Simulation summary

* Ca2Cl3Br (P-6m2), (11-20) surface, 9.4 Å film: PBE+D3(BJ) (remark: doubtful: it includes the strain energy of another functional's geometry) surface energy 0.20 J m-2
* tetragonal Ag$_{3}$Ta (#139): DFT (PBEsol) electronic density of states near the Fermi level (within about 0.4 eV) 0.478 states/eV per atom